When AcBi2IO4 in P4/mmm is calculated with r2SCAN+D4, the ΔHf is -2.06 eV atom⁻¹.
When F5Tl3Zn in P-43m is calculated with r2SCAN, the ΔHf is -2.05 eV atom⁻¹.
When B4Ru5Y2 in Fmmm is calculated with r2SCAN, the ΔHf is -0.54 eV atom⁻¹.
We ran LDA on K2O6Si2Zn in C2221 and found that its ΔHf is -2.66 eV atom⁻¹.
We ran r2SCAN on Si17P10S3 in Pm and found that its ΔHf is -0.18 eV atom⁻¹.
We ran r2SCAN on FeNdSi in P4/nmm (no spin) and found that its ΔHf is -0.43 eV atom⁻¹.
We ran r2SCAN on Ca3Cu2Li3P2 in R3m and found that its ΔHf is -0.69 eV atom⁻¹.
We ran r2SCAN on O7Po2S in Pmn21 and found that its ΔHf is -1.28 eV atom⁻¹.
We ran r2SCAN+rVV10 on AgBrHgSe in Pmma and found that its ΔHf is -0.35 eV atom⁻¹.
When Mg2P6Rh7Sc2 in Pn-3m is calculated with r2SCAN, the ΔHf is -1.02 eV atom⁻¹.
When CdPt3Rb2Tl4 in P6/mmm is calculated with r2SCAN, the ΔHf is -0.25 eV atom⁻¹.
When GeNO2Sc in C2/m is calculated with HSE06, the ΔHf is -2.04 eV atom⁻¹.